DFT results

amorphous InGaZnO4 of low density (5.24 g/cm³), Zn atom (neighbours O at 1.94 and 1.96 Å; H at 1.75 Å; nearest metal Ga at 2.56 Å; 1.34 Å from the defect) at an O vacancy holding one H (charge -1; as H on metal; the missing O was bonded to 1 Ga and 2 Zn; nearest metals Zn at 1.3 Å, Zn at 1.6 Å, Ga at 1.7 Å, In at 3.1 Å and Zn at 3.5 Å) | LAK on r2SCAN geometries (remark: such values missed their lab check; a learned potential made the glass; metals trap two of the electrons, and in HSE06 such forms are almost never as stable as charge +1) | nuclear quadrupole coupling constant C_Q of ⁶⁷Zn 23.7 MHz | quadrupolar asymmetry parameter η_Q 0.29